Calculated properties

compound	space group	functional	result
FeCuLiF6	P42nm	r2SCAN+U	largest atomic moment 4.06 μB; magnetisation 0.48 T; lead of parallel spins over the best other order -32 meV per magnetic atom
MnSrSbAs	Imm2	r2SCAN+rVV10	largest atomic moment 3.99 μB; magnetisation 0.00 T; size of the spin polarisation at Fermi level 0.0 %; lead of parallel spins over the best other order -402 meV per magnetic atom